Computed values

Within one-shot HSE06 on r2SCAN+rVV10 orbitals and geometries, a free-standing (001) slab of tetragonal (P42/nmc) HfO<sub>2</sub> with 6 cation layers (Miller indices referred to a 3.6 × 3.6 × 5.2 Å cell, 2 HF adsorbed per 25 Å² surface cell on each side) (remark: not checked against measurements) is found to have an energy of the parent bulk crystal relative to the bulk monoclinic (P21/c) phase of 155.5 meV per cation.
Within r2SCAN on r2SCAN+rVV10 geometries, a slab model of the orthorhombic Pca21 Hf<sub>0.5</sub>Zr<sub>0.5</sub>O<sub>2</sub> (111) surface (free-standing, 4 cation layers) (polarization along the c axis, alternating Hf/Zr layers, bare surfaces) (remark: not checked against measurements) is found to have an energy of the parent bulk crystal relative to the bulk monoclinic (P21/c) phase of 54.6 meV per cation and an E<sub>vac</sub>(P+ face) − E<sub>vac</sub>(P− face) of -1.51 eV.
Within one-shot HSE06 on r2SCAN+rVV10 orbitals and geometries, an unsupported 5-cation-layer ZrO<sub>2</sub> (101) slab cleaved from the centrosymmetric orthorhombic Pbcn phase (Miller indices referred to a 5.0 × 5.6 × 5.2 Å cell, clean surface) (remark: not checked against measurements) is found to have an energy of the parent bulk crystal relative to the bulk monoclinic (P21/c) phase of 108.6 meV per cation.